DFT results

r2SCAN run on amorphous oxide with a metal composition of In:Ga:Zn = 1:3:6, Zn atom (bonded to 3 O and 1 H; to 4 O without the defect; 1.69 Å from the defect) at an O vacancy holding one H (charge +1; as H on metal; the missing O was bonded to 4 Zn; nearest metals Zn at 1.8 Å, Zn at 2.1 Å, Zn at 2.7 Å, Zn at 2.8 Å and Ga at 3.5 Å) (remark: not checked against measurements; a learned potential made the glass; without the cell's charged background, about 0.2 eV higher per unit of positive charge; with the core hole its sign may differ) finished: initial-state Zn 1s binding energy relative to the average for zinc in the defect-free film = 0.36 eV, initial-state Zn 1s core-level binding energy shift relative to the same atom in the defect-free structure = 0.64 eV
r2SCAN-D4//ωB97X-D3(BJ) run on gas-phase dissociative electron attachment e⁻ + Ti(NMe2)3(SMe) → Ti(NMe2)3 + SMe⁻ (remark: not checked against measurements) finished: thermodynamic threshold energy at 0 K = 1.77 eV